Calculated properties

With DFT (r2SCAN), we obtain for Co replacing Pt (Co_{Pt}) in Fe2Pt in Fd-3m (1 out of 8) an average DOS within approximately ±0.4 eV of the Fermi level of 0.526 states/eV per atom, a spin polarization near E_F of -51.39 %, a M_tot per cell of 48.82 μB and a maximum spin magnetic moment on a single atom of 2.842 μB.

With DFT (PBEsol), we obtain for a neutral Ti vacancy (V_{Ti}) in TiCoPdGa in I-4m2 (32 atoms per supercell) an average DOS within approximately ±0.4 eV of the Fermi level of 0.531 states/eV per atom.

With r²SCAN+D3(BJ)-ATM, we obtain for Ba6NO3F2 in C2/m an average DOS within approximately ±0.4 eV of the Fermi level of 0.192 states/eV per atom.

With DFT (r2SCAN), we obtain for a neutral Cu vacancy (V_{Cu}) in AgCu6 in R-3 (28 atoms per supercell) an average DOS within approximately ±0.4 eV of the Fermi level of 0.297 states/eV per atom.

With DFT (PBEsol), we obtain for Pd replacing Cu (Pd_{Cu}) (site 2 of 2) in Cu3Al in I4/mmm (4.17% Pd doping) an average DOS within approximately ±0.4 eV of the Fermi level of 0.290 states/eV per atom.

With DFT (r2SCAN), we obtain for ScFe4P2 in P42/mnm an average DOS within approximately ±0.4 eV of the Fermi level of 0.557 states/eV per atom, a spin polarization near E_F of -38.36 % and a maximum spin magnetic moment on a single atom of 2.644 μB.

Calculations on a neutral Ir vacancy (V_{Ir}) in IrB3 in P-6m2 (72 atoms per supercell) with DFT (PBEsol) yield an average DOS within approximately ±0.4 eV of the Fermi level of 0.382 states/eV per atom.

Calculations on Mo3RuC2N2 in P-3m1 with hybrid DFT (HSE06) yield an average DOS within approximately ±0.4 eV of the Fermi level of 0.400 states/eV per atom.

With hybrid DFT (HSE06), we obtain for Sc2CoAl8 in P4/mmm an average DOS within approximately ±0.4 eV of the Fermi level of 0.257 states/eV per atom.

Calculations on Sc6Sn2O in P-3m1 with hybrid DFT (HSE06) yield an average DOS within approximately ±0.4 eV of the Fermi level of 0.802 states/eV per atom.

With DFT (LDA), we obtain for Sc2GeTe in R3m an average DOS within approximately ±0.4 eV of the Fermi level of 0.414 states/eV per atom.

Calculations on Nb replacing vanadium (Nb_{V}) in V2W3N5 in P-6m2 (1 out of 8) with DFT (PBEsol) (remark: doubtful: the cell may not be fully relaxed) yield an average DOS within approximately ±0.4 eV of the Fermi level of 0.387 states/eV per atom.

Calculations on Au replacing Ag (Au_{Ag}) in SrAg3Se3 in R-3 (1 out of 12) with DFT (r2SCAN) yield an average DOS within approximately ±0.4 eV of the Fermi level of 0.640 states/eV per atom.

With DFT (PBEsol), we obtain for a neutral Ag vacancy in YScAgIn in F-43m (32-atom cell) an average DOS within approximately ±0.4 eV of the Fermi level of 0.896 states/eV per atom.

With DFT (r2SCAN), we obtain for Mg2InGa in P4/mmm an average DOS within approximately ±0.4 eV of the Fermi level of 0.360 states/eV per atom.

With r²SCAN+D3(BJ)-ATM, we obtain for Mg3La4Y in P4/mmm an average DOS within approximately ±0.4 eV of the Fermi level of 1.129 states/eV per atom.